Calculated properties

Compound & Symmetry & Case & Functional & Remark & Result \\
\hline
gaseous TeCl(OMe) & - & - & PBE0-D3(BJ) & - & dipole moment 1.90 D; HOMO energy -6.36 eV; calculated HOMO-LUMO gap 4.11 eV; zero-point energy 112.3 kJ/mol; standard entropy at 298 K 344 J/(mol K); harmonic wavenumber of the strongest infrared band 1068 cm-1 \\
monoclinic HfO2 & P21/c & palladium substitutional on hafnium, net spin 2 μB at charge +2 and 1 μB at charge +1 & HISS & such values missed their lab check & emission width at 0 K (electron capture at charge +2) 0.47 eV \\
elementary step SiH3N(CH3)2* + * → N(CH3)2* + SiH3* on Si-terminated NbSi2(10-12) & - & - & optB88-vdW//rev-vdW-DF2 & not checked against measurements & reaction energy (each species adsorbed separately) -0.41 eV \\
amorphous mixed oxide of indium, gallium and zinc in the atomic proportions 2:1:1 & - & Ga atom (bonded to 4 O; 2.80 Å from the defect) at an O vacancy holding two H (charge +2; as one H on metal and a hydroxyl; the missing O was bonded to 2 Ga and 1 Zn; nearest metals Ga at 1.8 Å, Ga at 1.9 Å, Zn at 2.1 Å, Ga at 2.5 Å and Ga at 3.7 Å) & r2SCAN & not checked against measurements; a learned potential made the glass; without the cell's charged background, about 0.2 eV higher per unit of positive charge; with the core hole its sign may differ & initial-state Ga 1s binding-energy shift (relative to its element's mean in the defect-free film) 0.44 eV; initial-state Ga 1s binding-energy shift (relative to the same atom without the defect) -0.12 eV \\
gas-phase DEA reaction GeFBr2 + e⁻ → GeBr2 + F⁻ & - & - & r2SCAN-D4//ωB97X-D3(BJ) & not checked against measurements & thermochemical threshold energy at 0 K 0.14 eV \\
SiH2CH3 adsorbate on Ru/Si-terminated RuSi(110) in the CsCl structure & - & - & rev-vdW-DF2 & - & net Bader charge on the adsorbate 0.15 e; work function change on adsorption (one adsorbate per 0.97 nm²) -0.33 eV; highest harmonic wavenumber of the adsorbate 3022 cm-1 \\
gaseous Fe(dmbd)(CO)2⁺ & - & doublet, cation of: dicarbonyl(2,3-dimethylbutadiene)iron & ωB97X-D3(BJ) & a ground state's spin is unsure & zero-point energy 4.460 eV \\
gas-phase ion-pair formation e⁻ + SnCl2(thf) → SnCl(thf)⁺ + Cl⁻ + e⁻ & - & thf: tetrahydrofuran & ωB97M-V//ωB97X-D3(BJ) & not checked against measurements & thermochemical threshold energy at 0 K 6.44 eV \\